DFT results

Formula; Symmetry; Method; Remark; Formation energy [eV atom⁻¹]; experimental value
Ba2LaIrO6; C2/m; vdW-DF-cx; doubtful: it includes the strain energy of another functional's geometry; -2.57; -
TiTaNi₅Pt; #25; r2SCAN meta-GGA; -; -0.41; -
V₆MoFe; #123; MACE-MPA-0 (machine-learned potential); -; -0.08; -
Au₃Ag₂Zn; #65; PET-MAD-S 1.6 (machine-learned potential); -; -0.12; -
CuF₂; #205; r2SCAN meta-GGA; -; -1.75; CuF2 (P21/c): formation enthalpy -539 kJ/mol, or -1.86 eV/atom (298 K)
Al₃Cu₃SeS₅; #157; r2SCAN+D3(BJ); doubtful: it includes the strain energy of another functional's geometry; -0.85; -
ordered Cs₀.₅Rb₀.₅CaP; #99; DFT (PBEsol); -; -0.81; -
Nb₃Se₂Te₄; #187; rev-vdW-DF2; -; -0.55; -
ZrCo₅Al₂; #166; MACE-MPA-0 (machine-learned potential); -; -0.34; -
YCd₂; #63; DFT (PBEsol); -; -0.31; -
AgP2VS6; P2/c; BEEF-vdW; doubtful: it includes the strain energy of another functional's geometry; -0.44; -
Li₂UO₃; #12; SevenNet-0 (machine-learned potential); -; -2.52; -